gas-phase reaction TaF4(NCO) → TaF4 + NCO; a collision-limit estimate on CCSD(T)//PBE0-D3(BJ) (remark: not checked against measurements); log10(k∞,max/s⁻¹) at 200 °C: -29.8; log10(k∞,max/s⁻¹) at 300 °C: -21.3; log10(k∞,max/s⁻¹) at 400 °C: -15.3
non-crystalline In–Ga–Zn oxide with [In]:[Ga]:[Zn] = 1:2:1, In atom (neighbours O at 2.06, 2.14, 2.15, 2.18, 2.27 and 2.43 Å; nearest metal Zn at 3.11 Å; 4.31 Å from the defect) at an O vacancy (charge +1; the missing O was bonded to 3 Ga; nearest metals Ga at 1.7 Å, Ga at 2.7 Å, Ga at 3.2 Å, Zn at 3.3 Å and Zn at 3.4 Å); LAK on r2SCAN geometries (remark: a learned potential made the glass; this form is never the stable one in HSE06); s-like net spin within the atom's PAW radius: 0.002 electrons; p-projected spin density integrated over the atomic PAW sphere: 0.000 electrons; d-projected spin population within the atomic PAW sphere: 0.000 electrons
loss of a C atom from COH* to the Si-terminated Mo5Si3(110) surface, leaving OH* + C*; rev-vdW-DF2; stretched C-O bond length in the TS geometry (bond breaking): 1.87 Å; transition-state imaginary-mode wavenumber with immobile slab atoms, sign dropped: 343 cm^-1; net adsorbate charge at the transition state from Bader analysis: -1.31 e; ΔE_ZPE‡ for the forward reaction: -0.06 eV
non-crystalline In–Ga–Zn oxide with [In]:[Ga]:[Zn] = 1:4:1, nearest metal to an H on metal at an O vacancy holding one H (charge -1; with two electrons trapped on metals); HSE06 on r2SCAN geometries (remark: such values missed their lab check; a learned potential made the glass; some sites may ionize in a larger cell; some sites include a lasting rearrangement of the glass; most sites are probably less stable than at charge +1); site-averaged magnitude of the ⁷¹Ga NMR quadrupolar coupling C_Q (6 such Ga sites): 26.4 MHz; ⁷¹Ga nuclear quadrupole coupling constant C_Q (smallest absolute value, 6 sites with Ga in that position): 13.2 MHz; max abs(C_Q) of ⁷¹Ga for 6 sites with Ga as that atom: 39.6 MHz; 1σ variability of the ⁷¹Ga QCC magnitude (C_Q) among 6 Ga sites: 10.4 MHz; size of the quadrupole coupling C_Q of ⁷¹Ga (mean over the 3 sites where it's bonded to 3 O and 1 H): 27.4 MHz; size of the quadrupole coupling C_Q of ⁷¹Ga (mean over the 3 sites where it's bonded to 4 O and 1 H): 25.5 MHz